HSE06 hybrid DFT gives CrS2 (space group Pa-3) a largest atomic spin magnetic moment of 2.902 Bohr magnetons.
PBEsol+SOC gives C4H12F2CuN20 (space group P4nc) a largest atomic spin magnetic moment of 0.614 Bohr magnetons and a maximum absolute site-resolved orbital moment m_orb of 0.090 Bohr magnetons.
HSE06 hybrid DFT gives strontium hafnium ruthenium oxide (Sr4Hf3RuO12) (space group P4/mmm, #123) a largest atomic spin magnetic moment of 1.648 Bohr magnetons.
DFT (PBEsol) predicts that AmOCl (space group P4/nmm) (+1.5% uniaxial strain along [110]) has a largest atomic spin magnetic moment of 5.341 Bohr magnetons, an energy difference ΔE with respect to the unstrained lattice of 0.873 meV/atom and a uniaxial stress σ (positive in tension) of 1.453 GPa.
PBEsol+SOC gives NpOSe (space group P4/nmm) (+1.6% uniaxial strain along [100]) a largest atomic spin magnetic moment of 2.804 Bohr magnetons and a maximum absolute site-resolved orbital moment m_orb of 2.419 Bohr magnetons.
DFT-LDA gives Na3CrH6 (space group C2/m) (-0.5% biaxial strain in the (001) plane) a largest atomic spin magnetic moment of 2.866 Bohr magnetons.
DFT (PBEsol) gives BaLaFe4O7 (space group I-4) a largest atomic spin magnetic moment of 3.599 Bohr magnetons.
PBE0 predicts that strontium chromium oxide (SrCrO2) (space group P4/mmm, #123) (ε_biax = +2% in the (100) plane) has a largest atomic spin magnetic moment of 3.444 Bohr magnetons.
Experiment gives MnF3 (monoclinic, C2/c) an ordered moment of 4 μB (for Mn, 4.2 K). WC predicts that manganese fluoride (MnF3) (space group C2/c, #15) (up-up-down-down antiferromagnetic order) has a largest atomic spin magnetic moment of 3.392 Bohr magnetons and a ΔE vs. the calculation with initially parallel spins of 70.76 meV per Mn atom.
TASK gives A-type Gd2O3 (ε_biax = +1.6% in the (11-20) plane) a largest atomic spin magnetic moment of 6.747 Bohr magnetons.
PBEsol+SOC predicts that C7H7Cl2CuN7 (space group P-1, #2) (under an applied pressure of 1.5 GPa) has a largest atomic spin magnetic moment of 0.506 Bohr magnetons and a maximum absolute site-resolved orbital moment m_orb of 0.068 Bohr magnetons.
DFT (PBEsol) predicts that barium manganese oxide (Ba2MnO3) (space group P-3m1, #164) has a largest atomic spin magnetic moment of 4.325 Bohr magnetons.
HSE06 hybrid DFT predicts that chromium nickel sulfide (Cr5NiS8) (space group P2/m, #10) (remark: doubtful) has a largest atomic spin magnetic moment of 3.451 Bohr magnetons.
r2SCAN0 predicts that rubidium manganese bismuth chloride (RbMnBiCl6) (space group P312, #149) has a largest atomic spin magnetic moment of 4.595 Bohr magnetons.
WC predicts that a sheet of AmOBr has a largest atomic spin magnetic moment of 5.691 Bohr magnetons.
r2SCAN meta-GGA predicts that Ni2SSe (space group P-4m2) (on the lattice of Pt2SSe) (remark: doubtful) has a largest atomic spin magnetic moment of 0.428 Bohr magnetons.